Calculated properties

| crystal | system | method | remark | result |
|---|---|---|---|---|
| thermal IrSi ALD on Si-terminated IrSi(011) (cell axes b < a < c) with Ir(acac)(CO)2 as the first precursor and SiH3N(CH3)2 as the second | doses: 10 Pa for 2 s then 100 Pa for 10 s, with 5 s purges, acac: acetylacetonate | a mean-field microkinetic model on optB88-vdW//rev-vdW-DF2 (worse than guessing on published processes) | this model missed its lab check; growth from the precursor alone may be false; the precursor already loosens a ligand as it lands; the model has no sink for the precursor's carbon, so any that stays limits growth; saturation is unsure, as dense layers rebuild the surface; unlimited, CVD-like growth from an endless supply of gas, off the film's composition, with solid SiO2 favoured; the amount may depend on the film's assumed reach | net growth per cycle of iridium at a deposition temperature of 400 °C 32 atoms/nm²; net growth per cycle of silicon at a deposition temperature of 400 °C 52 atoms/nm² |
| thermal ALD of Ir on Ir(111) from Ir(Me-amd)(CO)2, then O3, then H2 | doses: 10 Pa for 2 s then 100 Pa for 10 s then 100 Pa for 10 s, with 5 s purges, Me-amd: N,N'-dimethylacetamidinate | a mean-field microkinetic model on optB88-vdW//rev-vdW-DF2 (worse than guessing on published processes) | this model missed its lab check; the model has no sink for the precursor's carbon, so any that stays limits growth; unlimited, CVD-like growth from an endless supply of gas, with solid C favoured | net growth per cycle of iridium at a deposition temperature of 300 °C 54 atoms/nm² |